We ran rev-vdW-DF2 on the (11-20) surface plane of Si₄CGe₃ (P3m1, #156) (9.2 Å film) and found that its E_vac − E_VBM is 5.02 eV.

We ran DFT (r2SCAN) on RhOsSrBaO₆ (R3, #146) and found that its cell volume per atom is 12.8 Å³/atom.

We ran DFT (r2SCAN) on Zr3Rh2PdAl3 (P31m) and found that its cell parameter a is 7.236 Å and its unit-cell edge length c is 3.435 Å.

When substitutional Co on the Nb site in δ′-NbN (1 in 24) is calculated with DFT (r2SCAN), the N(E) within ~0.4 eV of EF is 0.212 states/eV per atom, the spin polarisation in the vicinity of the Fermi level is 0.20 %, the total magnetic moment per cell is 2.768 μ_B and the maximum site-projected spin moment is 2.227 μ_B.

When the (100) surface plane of ZnIr₃ (I4/mmm, #139) (5.7 Å film) is calculated with vdW-DF3-opt2 (remark: doubtful: it includes the strain energy of another functional's geometry), the E_surf is 2.77 J/m2.

When MnHf₃N (Cmcm, #63) is calculated with DFT-PBEsol, the N(E) within ~0.4 eV of EF is 0.871 states/eV per atom.

When NiPtCu₅W (I4mm, #107) is calculated with MACE-MPA-0 (machine-learned potential), the aggregate shear-wave velocity VS is 2.196 km/s and the Debye temperature from elastic constants is 313.7 K.

When the (110) surface of CrMn2Si (P4/mmm) (7.9 Å film) is calculated with WC (remark: doubtful), the magnetization M is 0.20 Bohr magnetons per atom.

When the (100) surface plane of SnInZn₂Ba (P4/nmm, #129) (7.0 Å film) is calculated with r2SCAN+SOC, the E_vac − EF is 3.48 eV.

We ran MS-PBEl on Au13In3 (P-6m2) (remark: doubtful) and found that its N(E) within ~0.4 eV of EF is 0.292 states/eV per atom.

When Ca2Pd2AsP (Cm) is calculated with DFT (r2SCAN), the theoretical density is 5.350 g/cm³, the mean nearest-neighbour distance is 2.615 Å, the mean separation ⟨d⟩ between arsenic and its 3 closest neighbors is 2.457 Å and the mean separation ⟨d⟩ between phosphorus and its 3 closest neighbors is 2.344 Å.

When AlPdMgBa (R3m, #160) is calculated with r2SCAN+SOC, the cell volume per atom is 27.3 Å³/atom.

When the (110) surface plane of Hf₃MgN (Cmcm, #63) (6.3 Å film) is calculated with DFT-PBEsol, the E_vac − EF is 3.43 eV.

We ran DFT (LDA) on the (11-20) surface plane of WAlLaO₆ (P312, #149) (10.1 Å film) and found that its CBM depth below vacuum is 4.54 eV.

When a neutral interstitial H atom in Pb₂KRbI₆ (R3, #146) (30-atom cell, from the pure elements) is calculated with DFT-PBEsol, the formation energy E_f is 2.02 eV.

We ran hybrid DFT (HSE06) on the (100) surface plane of Ni₃BaP₂ (C2/m, #12) (6.6 Å film) and found that its E_vac − EF is 2.33 eV.

We ran r2SCAN+D4 on the (001) surface plane of Sr₂SiO₄ (Fddd, #70) (12.9 Å film) and found that its theoretical Eg is 4.10 eV.

When substitutional Ge on the Ta site in TaSi₂ (P3₁12, #151) (1 in 9) is calculated with DFT (r2SCAN), the cell parameter a is 4.771 Å, the unit-cell edge length c is 6.618 Å, the average distance from the dopant site to its 10 nearest neighbors is 2.730 Å and the relative change in mean atomic volume is 1.171 %.

When a (010) film of AgPd₅Ca₆ (about 15 Å thick ({110} on the underlying cubic axes), with La for the outermost Ca) is calculated with hybrid DFT (HSE06), the theoretical Eg is 0.00 eV.

When the neutral N vacancy (site 1 of 5) in Al₃Ga₂N₅ (R3m, #160) (40-atom cell) is calculated with r2SCAN+D3(BJ) (remark: doubtful), the total magnetic moment per cell is 0.125 μ_B and the maximum site-projected spin moment is 0.008 μ_B.

We ran hybrid DFT (HSE06) on Ga₃ZnSc₃Ge₂ (P-62m, #189) (remark: doubtful: it includes the strain energy of another functional's geometry) and found that its formation enthalpy is -0.58 eV atom⁻¹.

Experiment gives CdTe (sphalerite, F-43m) a band gap of 1.5 eV (at Γ). When cinnabar CdTe (P3₁21, #152) is calculated with hybrid DFT (HSE06), the theoretical largest energy gap near the Fermi level is 0.884 eV and the theoretical E_LUMO − E_HOMO is 0.884 eV.

We ran EAM (force field) on Cu₂Au₅ (C2/c, #15) and found that its bulk elastic modulus is 201 GPa.

When a sheet of ZrBrCl (P21/m) (1 layer) is calculated with HSE06+D3, the CBM depth below vacuum is 3.77 eV.